| Crystal | Symmetry | Theory | Remark | DOS within ~0.2 eV of EF [states/eV per atom] | Average Fermi velocity [10⁵ m/s] | Spin polarisation near the Fermi level [%] | Highest spin moment of any atom [Bohr magnetons] |
|---|---|---|---|---|---|---|---|
| ZnCuMn₂ | P4/mmm, tetragonal | RPBE | not the ground state | 0.896 | 2.952 | -55.74 | 3.387 |